[r2SCAN+U shifted to the HSE06 gap] MgMn4O8 [P-1]: long-wavelength index of refraction = 2.20, optical permittivity ε_opt = 4.83, refractive index at 589 nm = 2.31, optical birefringence (λ → ∞) = 0.423, Δn(589 nm) = 0.504, lowest photon energy with direct absorption coefficient α_dir ≥ 1 μm⁻¹ = 2.80 eV
[r2SCAN+rVV10 shifted to the HSE06 gap] Cs3Tl2NpCl9 [P-3m1]: long-wavelength index of refraction = 1.84, optical permittivity ε_opt = 3.40, refractive index at 589 nm = 1.88, optical birefringence (λ → ∞) = 0.015, Δn(589 nm) = 0.147, lowest photon energy with direct absorption coefficient α_dir ≥ 1 μm⁻¹ = 1.73 eV
[r2SCAN shifted to the HSE06 gap] CuF4Mg [I4/mcm, no. 140]: long-wavelength index of refraction = 1.49, optical permittivity ε_opt = 2.22, refractive index at 589 nm = 1.50, optical birefringence (λ → ∞) = 0.044, Δn(589 nm) = 0.048, Vd = 77
[r2SCAN+U+rVV10 shifted to the HSE06 gap] Cl6H8MoN2 [C2/m, no. 12]: long-wavelength index of refraction = 1.95, optical permittivity ε_opt = 3.82, refractive index at 589 nm = 2.15, optical birefringence (λ → ∞) = 0.143, Δn(589 nm) = 0.349, lowest photon energy with direct absorption coefficient α_dir ≥ 1 μm⁻¹ = 2.21 eV
[r2SCAN+rVV10 shifted to the HSE06 gap] Cs2Te3V [Cmcm, no. 63]: long-wavelength index of refraction = 2.76, optical permittivity ε_opt = 7.62, refractive index at 589 nm = 2.60, optical birefringence (λ → ∞) = 0.654, Δn(589 nm) = 0.555, lowest photon energy with direct absorption coefficient α_dir ≥ 1 μm⁻¹ = 0.94 eV
[r2SCAN+U shifted to the HSE06 gap] CaMg6O8V [P4/mmm, no. 123]: long-wavelength index of refraction = 1.81, optical permittivity ε_opt = 3.28, refractive index at 589 nm = 1.84, optical birefringence (λ → ∞) = 0.044, Δn(589 nm) = 0.053, Vd = 40
[r2SCAN shifted to the HSE06 gap] CsO2Sc [I-42d, no. 122]: long-wavelength index of refraction = 1.80, optical permittivity ε_opt = 3.23, refractive index at 589 nm = 1.83, optical birefringence (λ → ∞) = 0.021, Δn(589 nm) = 0.022, Vd = 37
[r2SCAN shifted to the HSE06 gap] B2Na2O6Sn [R-3, no. 148]: long-wavelength index of refraction = 1.66, optical permittivity ε_opt = 2.75, refractive index at 589 nm = 1.68, optical birefringence (λ → ∞) = 0.060, Δn(589 nm) = 0.064, Vd = 58
[r2SCAN shifted to the HSE06 gap with spin–orbit coupling] Rb2MgAt4 [I4/mmm]: long-wavelength index of refraction = 2.03, optical permittivity ε_opt = 4.12, refractive index at 589 nm = 2.24, optical birefringence (λ → ∞) = 0.003, Δn(589 nm) = 0.005, lowest photon energy with direct absorption coefficient α_dir ≥ 1 μm⁻¹ = 2.17 eV
[r2SCAN shifted to the HSE06 gap] BaFS2Sb [P4/nmm, no. 129]: long-wavelength index of refraction = 3.95, optical permittivity ε_opt = 15.6, optical birefringence (λ → ∞) = 2.055, Δn(589 nm) = 0.721, lowest photon energy with direct absorption coefficient α_dir ≥ 1 μm⁻¹ = 0.70 eV, theoretical absorption threshold measured from the band-gap energy = 0.00 eV
[r2SCAN+rVV10 shifted to the HSE06 gap] Pd3Rb2Se4 [Fddd, no. 70]: long-wavelength index of refraction = 2.78, optical permittivity ε_opt = 7.71, refractive index at 589 nm = 3.49, optical birefringence (λ → ∞) = 0.166, Δn(589 nm) = 0.636, lowest photon energy with direct absorption coefficient α_dir ≥ 1 μm⁻¹ = 1.84 eV
[r2SCAN+rVV10 shifted to the HSE06 gap] C18H24K2O8S2 [P-1]: long-wavelength index of refraction = 1.68, optical permittivity ε_opt = 2.81, refractive index at 589 nm = 1.71, optical birefringence (λ → ∞) = 0.199, Δn(589 nm) = 0.229, Vd = 32